Calculated properties

[PBEsol+U] MgBe2ZnSe2S2 [P2, #3]: average ε_∞ = 5.564, zero-frequency electronic refractive index (directional average) = 2.359